Computed values

According to DFT (r2SCAN), an O atom (neighbours Ga at 1.90 Å (which has 4 O), Ga at 1.95 Å (4 O), Zn at 2.09 Å (4 O), In at 2.27 Å (2 O); 2.98 Å from the defect) at an O vacancy holding one H (charge -1; as H on metal; the missing O was bonded to 2 In and 2 Zn; nearest metals Zn at 1.7 Å, Zn at 1.9 Å, In at 2.7 Å, In at 2.7 Å and Ga at 3.2 Å) in melt-quenched amorphous InGaZnO4 (quench rate 270 K/ps) (remark: not checked against measurements; a learned potential made the glass; metals trap two of the electrons, and in HSE06 such forms are almost never as stable as charge +1; includes a lasting rearrangement of the glass; without the cell's charged background, about 0.2 eV higher per unit of positive charge; with the core hole its sign may differ) has an O 1s binding energy shift without final-state effects, relative to the O average in the defect-free film of 0.70 eV and an O 1s BE shift (initial state only, same atom, defective minus pristine) of 0.77 eV.